crystal; symmetry; functional; volume [Å³ per atom]
WMnCrAl; F4̄3m; r²SCAN; 13.1